Computed values

According to MACE-MPA-0 (machine-learned potential), LiGaTaS4 (Imma) has a shear modulus (Hill average) of 20.54 GPa, a Young's modulus (Hill average) of 54.34 GPa and a highest zone-centre vibration of the computed cell of 358.7 cm⁻¹.
According to PBE, Tl3NSeS2 (Cm) has a volume of 26.5 Å³/atom.
At the vdW-DF-C09 level, a 2D form of SnMoO5 (P21/m) (1-layer slab) shows an ionization energy of 8.08 eV.
At the PBEsol level, a neutral selenium interstitial in Hg6SeTe5 (P3m1) (36 atoms per supercell) shows a largest shift of a host atom of 1.012 Å.
According to PBEsol, the (001) surface of B20 MnSi (P213) (8.9 Å film) has a work function of 4.34 eV.
According to r2SCAN, the (010) facet of MgAl5 (C2/m) (d_slab = 4.4 Å) has a work function of 4.07 eV.
According to PBEsol, the (100) surface of PdPtGe2 (Pmn21) (3.6 Å film) has a surface energy of 1.05 J/m2.
At the LDA level, LaYI6 (R3) shows an energy of formation of -1.82 eV/atom.
At the r2SCAN level, a neutral titanium vacancy defect in KLaTi2O6 (P4/mmm) (40-atom simulation cell, with respect to the elemental phases) (remark: doubtful: it includes the strain energy of another functional's geometry) shows a defect formation energy of 16.35 eV.
According to PBE, the (100) facet of PdNi5 (C2/m) (d_slab = 12.4 Å) has a surface energy of 2.01 J/m2.
At the SevenNet-l3i5 (machine-learned potential) level, TaNbCP (P-6m2) shows a volume of 16.9 Å³/atom.
According to SevenNet-0 (machine-learned potential), the (11-20) surface of Pb2SSe (R-3m) (4.2 Å film) has a surface energy of 0.15 J/m2.
At the LDA level, a substitutional zinc impurity at the indium site in a sheet of ordered In0.5Ga0.5Se (1 out of 9) (remark: doubtful: a missing or small moment may come from starting with too little spin, or none) shows a net spin moment of the cell of 0.000 μB and a largest spin moment on one atom of 0.000 μB.
At the PBE+D3(BJ) level, the (11-20) facet of Cd2ZnS3 (P3m1) (d_slab = 6.1 Å) shows an ionization energy of 5.96 eV.
At the PBE level, Ga2AlN2P (Cm) shows a lattice constant a of 12.80 Å, a lattice constant b of 3.398 Å, a lattice constant c of 8.145 Å and a β of the conventional cell of 106.1 °.
According to rVV10, a 2D form of AgBP2S6 (C2) (3L) has a mean distance to the nearest neighbour of 2.058 Å, a height between the outermost atoms of 16.42 Å and a mean spacing of the layers of 6.388 Å.
According to PBE, the (111) facet of AgCo3 (Pm-3m) (d_slab = 4.3 Å) has a calculated band gap of 0.00 eV.
At the rSCAN level, the (100) facet of ordered In0.5Ga0.5S0.5Te0.5 (Pmn21) (d_slab = 8.2 Å) shows an ionization energy of 5.64 eV.
Measurements on Ge (diamond cubic, Fd-3m) find a vacancy formation energy of 2 eV (approximate, charged vacancies, quenching). At the SCAN level, a neutral lattice vacancy in Ge (54-atom simulation cell, with respect to the elemental phases) (remark: doubtful: it includes the strain energy of another functional's geometry) shows a defect formation energy of 2.64 eV.
According to SevenNet-0 (machine-learned potential), a substitutional selenium impurity at the arsenic site in arsenopyrite FeAsS (1 out of 12) has a substitution energy of 0.23 eV.
According to revTPSS, a neutral aluminum vacancy defect in ordered ScGa0.5Al0.5O3 (R3) (40 atoms per supercell) has a net spin moment of the cell of 3 μB and a largest spin moment on one atom of 0.378 μB.
At the PBE level, the (11-20) facet of InAl2Sb3 (P3m1) (d_slab = 4.5 Å) shows a surface energy of 0.38 J/m2.
According to PW91, the (11-20) facet of Ti4SiPd (P-6m2) (d_slab = 6.7 Å) has a density of states within about 0.2 eV of the Fermi level of 1.672 states/eV per atom.
At the SCAN level, NbWS3Se (Pmm2) (remark: doubtful: it includes the strain energy of another functional's geometry) shows an energy of formation of -0.95 eV/atom.